First-principles data

PET-OMAD-S (machine-learned potential) predicts that Y2Sc3N5 (R-3m) (-3% uniaxial strain along [0001]) has an energy difference ΔE with respect to the unstrained lattice of 12.12 meV/atom and a uniaxial normal stress (compression negative) of -10.18 GPa.

PET-OMAD-S (machine-learned potential) predicts that HfWTi<sub>3</sub>C<sub>5</sub> (R3m) (remark: without LO-TO splitting) has a highest Γ-point phonon frequency of 712 1/cm.

PBE gives K<sub>2</sub>CdSiSe<sub>4</sub> (I-4) (uniaxial strain ∥ [110]: +1.5%) a minimum optical phonon frequency ω<sub>min</sub> at the Γ point (imaginary modes negative) of 35.14 1/cm.

PW91 gives TiVO4 (Cmmm) a density of states N(E) averaged over approximately E<sub>F</sub> ± 0.2 eV of 0.475 states/eV per atom, a spin polarization ratio near the Fermi energy of 96.01 % and a highest spin magnetic moment among all atomic sites of 0.912 μ_B.

PBEsol predicts that Pb<sub>2</sub>ZrTiO<sub>6</sub> (Pmm2) ((001) biaxial strain, ε = -2.25%) has a mean atomic volume of 13.6 Å3/atom.

SevenNet-l3i5 (machine-learned potential) gives C<sub>5</sub>Si<sub>7</sub> (P3m1) a mean atomic volume of 11.7 Å3/atom.

Stillinger-Weber (force field) predicts that Zn<sub>2</sub>Hg<sub>2</sub>Se<sub>3</sub>Te (Pm) (uniaxial strain ∥ [100]: -1.2%) has a mean atomic volume of 26.4 Å3/atom.

r2SCAN+SOC gives ZrO2 (P42/nmc) a calculated minimum vertical band gap of 4.706 eV. In experiments on ZrO2 (tetragonal, P42/nmc), the smallest direct gap is 5.87 eV (film, nanostructure, 5 nm layers in Al2O3 nanolaminate, Al2O3 absorption subtracted, optical transmission and reflection).

PBE gives Cu<sub>2</sub>ClBr (Amm2) an enthalpy of formation of -0.17 eV/atom.

PBE predicts that Li<sub>3</sub>Cr<sub>2</sub>Zn<sub>3</sub> (P4mm) has an enthalpy of formation of 0.21 eV/atom.

HSE06@PBE predicts that CdGe<sub>2</sub>I<sub>6</sub> (P-3m1) has a calculated minimum vertical band gap of 2.740 eV.

SevenNet-0+D3(BJ) (machine-learned potential) gives Hg<sub>4</sub>SeTe<sub>3</sub> (P-43m) (uniaxial strain ∥ [111]: -2.4%) (remark: without LO-TO splitting) a highest Γ-point phonon frequency of 161 1/cm.

vdW-DF2 predicts that Hf<sub>2</sub>CN (R-3m) has a mean atomic volume of 12.8 Å3/atom.

revPBE gives a nanosheet of HfSnS<sub>2</sub>Se<sub>2</sub> (same cell size and shape as HfTiS<sub>2</sub>Se<sub>2</sub>) a calculated band-gap energy of 0.00 eV.

PBE gives SrCoOS (Pmmm) a calculated band-gap energy of 0.00 eV.

PET-OMAD-S (machine-learned potential) gives Sn<sub>2</sub>CGe (P-4m2) a mean atomic volume of 21.6 Å3/atom.

PBE gives Ba<sub>2</sub>ScNbSe<sub>6</sub> (Fm-3m) an enthalpy of formation of -1.55 eV/atom.

PBEsol predicts that tetragonal perovskite SrTaNO<sub>2</sub> ((001) biaxial strain, ε = -2.4%) has a hole effective mass (harmonic mean over directions) of 0.376 mₑ, an energy difference ΔE with respect to the unstrained lattice of 18.16 meV/atom and a ⟨σ<sub>∥</sub>⟩ (tension positive) of -9.523 GPa.

PBE+U gives Li4Cr3MnO8 (P-1) a total magnetic moment per atom of 0.06 Bohr magnetons per atom.

PET-OMat-S (machine-learned potential) gives KCdSb (P4/nmm) ((001) biaxial strain, ε = +1%) a minimum optical phonon frequency ω<sub>min</sub> at the Γ point (imaginary modes negative) of 41.86 1/cm.

TPSS gives Au<sub>3</sub>Cd (Fm-3m) (remark: doubtful) a mean Fermi speed of 14.00 10⁵ m/s.

HSE06@PBE gives MgZnSi<sub>2</sub>N<sub>4</sub> (P2<sub>1</sub>) (uniaxial strain ∥ [001]: -1.5%) a calculated band-gap energy of 5.02 eV.

r2SCAN gives Cu<sub>2</sub>In<sub>3</sub> (C2/m) (under 7.5 GPa) a unit-cell edge length a of 5.443 angstrom, a cell length b of 3.110 angstrom, a c-axis length of 10.62 angstrom, a crystallographic density D<sub>x</sub> of 8.836 g cm⁻³, a mean nearest-neighbour distance of 2.673 angstrom and a shortest center-to-vertex distance in the In coordination polyhedron of 2.670 angstrom.

SevenNet-l3i5 (machine-learned potential) predicts that WMoN<sub>2</sub> (P-3m1) has a C44 of 108.8 GPa, a ν<sub>H</sub> of 0.330, a polycrystalline P-wave velocity of 6.251 km s⁻¹, a polycrystalline shear wave velocity of 3.149 km s⁻¹ and a Θ<sub>D</sub> (elastic) of 483.2 K.